compound  symmetry  case  method  remark  result
MgLaNi2Ga2  P-3m1  +2.4% biaxial strain in the (0001) plane  TPSS  -  DOS within ~0.2 eV of E<sub>F</sub> 0.639 states/eV per atom
FeCo2Al4  I4/mmm  -  SCAN  doubtful  DOS within ~0.2 eV of E<sub>F</sub> 0.254 states/eV per atom; spin polarisation in the vicinity of the Fermi level -12.01 %; largest on-site spin moment 1.178 μ_B
MgSn2Sb2  R-3m  -  r2SCAN+D3(BJ)  -  DOS within ~0.2 eV of E<sub>F</sub> 0.247 states/eV per atom
Ag3 Gd1 In3 Y2  Amm2  +1% biaxial strain in (001), no Poisson relaxation  DFT (PBEsol)  -  DOS within ~0.2 eV of E<sub>F</sub> 0.482 states/eV per atom; spin polarisation in the vicinity of the Fermi level -8.07 %; largest on-site spin moment 6.811 μ_B; strain energy per atom 2.351 meV/atom; mean in-plane stress σ<sub>∥</sub> (positive = tensile) 1.728 GPa
Cr1 Mn1 V4  P4/mmm  -1.2% biaxial strain parallel to (100)  DFT (r2SCAN)  -  DOS within ~0.2 eV of E<sub>F</sub> 0.814 states/eV per atom; mean in-plane stress σ<sub>∥</sub> (positive = tensile) -5.209 GPa
Y2Ir4InGe3  P-4m2  -  r2SCAN+SOC  -  DOS within ~0.2 eV of E<sub>F</sub> 0.499 states/eV per atom
Se4 Ta1 Te2 Ti2  P3m1  +2% biaxial strain parallel to (0001)  r2SCAN+D3(BJ)  doubtful: the average over energy may be far from the value at the Fermi level itself, and can even change the other way  DOS within ~0.2 eV of E<sub>F</sub> 0.752 states/eV per atom
Ag1 Pd1 Sr2  P4/mmm  -  OFR2  -  DOS within ~0.2 eV of E<sub>F</sub> 0.499 states/eV per atom; average Fermi velocity 5.659 10⁵ m/s